[PBEsol] chalcopyrite silver aluminium selenide (I4̄2d) (remark: doubtful: two programs disagree under PBEsol): average κ_L at room temperature = 0.996 W/(m·K), 300 K lattice thermal conductivity (LTC) transverse to the c axis = 1.048 W/(m·K), direction-averaged lattice contribution to the thermal conductivity at room temperature with every element isotopically pure = 1.000 W/(m·K)
[PBEsol] Rb₃SO₄F (P4̄3m): polycrystalline shear modulus in the Voigt-Reuss-Hill approximation = 15.39 GPa, VRH Young's modulus = 39.49 GPa, C11 = 48.66 GPa, C12 = 21.22 GPa, C44 = 16.61 GPa
[r2SCAN] TaV₅Pd₄ (Cmmm): crystal density = 9.916 g/cm3, avg. NN distance r_NN = 2.594 Å, length of lattice vector a = 4.332 Å, unit-cell edge length b = 15.37 Å, lattice parameter c = 4.333 Å, avg. distance from Ta to its 14 NNs = 2.807 Å
[r2SCAN] In3P2As (I-4m2): hole eff. mass (directional harmonic avg.) = 0.129 m_0